Simulation summary

| crystal | space group | case | functional | remark | result |
|---|---|---|---|---|---|
| MnTe<sub>3</sub>V | #11 | (10-2) surface | r²SCAN | - | workfunction 5.22 eV |
| B<sub>2</sub>InIr<sub>2</sub> | #139 | - | r²SCAN | - | enthalpy of formation -0.24 eV per atom |
| BaCu<sub>4</sub>O<sub>4</sub> | #125 | - | r²SCAN | the magnetic order is undecided | maximum local magnetic moment 0.37 μB; volume magnetization μ<sub>0M</sub> 0.18 T; magnitude of the spin polarisation P at the Fermi energy 95 %; energy of the lowest non-ferromagnetic order relative to the ferromagnetic state 0.0 meV per magnetic atom |
| B<sub>2</sub>NiTi<sub>2</sub> | #65 | - | r²SCAN | - | enthalpy of formation -0.81 eV per atom |
| B<sub>3</sub>Cr<sub>2</sub> | #63 | - | r²SCAN | - | maximum local magnetic moment 1.70 μB; volume magnetization μ<sub>0M</sub> 0.00 T; magnitude of the spin polarisation P at the Fermi energy 0.00 % |
| chalcopyrite AlCuSe<sub>2</sub> | - | (110) surface | r²SCAN | - | ionization potential 5.48 eV |
| Al<sub>4</sub>FeMn | #123 | - | PBEsol+DMFT at 600 K with a fixed double counting, paramagnetic | - | paramagnetic DMFT band gap 0.0 eV; effective mass enhancement from dynamical mean-field theory 2.82; linear specific-heat coefficient γ (DMFT, per f.u.) 40.1 mJ/(mol K²); maximum DMFT instantaneous local moment √⟨m_z²⟩ 2.35 μB; maximum persistent local moment μ<sub>loc</sub> (one Cartesian component, paramagnetic DMFT) 1.48 μB |
| B<sub>2</sub>CaCoRu<sub>2</sub> | #65 | - | r²SCAN | the magnetic order is undecided | maximum local magnetic moment 1.66 μB; volume magnetization μ<sub>0M</sub> 0.27 T; magnitude of the spin polarisation P at the Fermi energy 41 % |
| BaLa2MnS5 | I4/mcm | - | r²SCAN | - | density ρ 4.71 g/cm^3; E<sub>hull</sub> (compound itself excluded from the hull) -16 meV atom⁻¹; atomization energy per atom 5.32 eV per atom |
| HgZn3Se4 | Pmn21 | - | HSE | - | Young's modulus of elasticity 65.3 GPa; shear modulus G 25 GPa; K 58 GPa |
| CaH<sub>3</sub>Li | #167 | - | r²SCAN | - | enthalpy of formation -0.57 eV per atom |
| CoFe<sub>6</sub> | #166 | - | r²SCAN | - | total magnetic moment per atom 2.50 μ_B/atom |